First-principles data

Calculations on Sr2Zn2In2Cd3Ga (space group C2) with PET-OMat-S (machine-learned potential) (remark: doubtful: it relaxed to a cell whose proportions differ from the given one's by over 8%) yield a compression modulus of 40 GPa.

Calculations on AgCuGa2SeSTe2 (space group P1) with SevenNet-l3i5 (machine-learned potential) yield a compression modulus of 49 GPa.

Calculations on HfZrNiSi₃ (space group Amm2) with HSE06 yield a compression modulus of 128 GPa.

Calculations on La₂InGe (space group Amm2) with SevenNet-0 (machine-learned potential) yield a compression modulus of 55 GPa.

With PET-OMat-S (machine-learned potential), we obtain for ordered CuBTe₁.₅S₀.₅ (space group C2) a compression modulus of 77 GPa.

Calculations on ordered Sn₀.₂Ge₀.₈ (space group R3m) with PET-OMat-S (machine-learned potential) yield a compression modulus of 50 GPa.

With PBEsol, we obtain for InSb2S (space group P-1) a compression modulus of 26 GPa.

With PBEsol, we obtain for CoNi₃Mn₂ (space group P2/m) (remark: not the ground state) a compression modulus of 176 GPa.

Calculations on Pd₅SbGe (space group P4/mmm) with MACE-MPA-0 (machine-learned potential) yield a compression modulus of 135 GPa.

Calculations on W₃GeSi₂ (space group P4/mmm) with PET-MAD-S 1.6 (machine-learned potential) yield a compression modulus of 232 GPa.

With PBEsol, we obtain for Au4SnSiS6 (space group Cm) a compression modulus of 12 GPa.

With PBEsol, we obtain for Ag4LaY (space group F-43m) a compression modulus of 81 GPa.

With MACE-MPA-0 (machine-learned potential), we obtain for Hf2Ti2CN3 (space group Cmmm) a compression modulus of 273 GPa.

Calculations on LaY₃Sc₄Sb₄ (space group I4mm) with SevenNet-l3i5 (machine-learned potential) yield a compression modulus of 69 GPa.

With PET-OMat-S (machine-learned potential), we obtain for ordered SrSe₀.₇₅S₀.₂₅ (space group Pm3̄m) a compression modulus of 42 GPa.

With SevenNet-0 (machine-learned potential), we obtain for Ta2CoIr3 (space group R-3m) a compression modulus of 282 GPa.